{"formula": "LaYAu2Si2", "sg": "P-3m1", "xc": "r2SCAN meta-GGA", "lanthanum 5d density of states at the Fermi energy per eV per lanthanum atom": 0.82, "lanthanum 4f density of states at the Fermi energy per eV per lanthanum atom": 0.042, "yttrium 4d density of states at the Fermi energy per eV per yttrium atom": 0.53, "gold 5d density of states at the Fermi energy per eV per gold atom": 0.048, "silicon 3p density of states at the Fermi energy per eV per silicon atom": 0.17}
{"formula": "Hf3Ge2", "sg": "P4/mbm", "xc": "r2SCAN meta-GGA", "shortest Ge–Ge bond length [Å]": 2.63, "first-neighbor distance r(Hf–Ge) [Å]": 2.73}